Calculated properties

B1 SrSe, temperature: 300 by r²SCAN+rVV10 → lattice thermal conductivity along [001] at 300 K obtained by solving the BTE with r2SCAN force constants 17.72 W m⁻¹ K⁻¹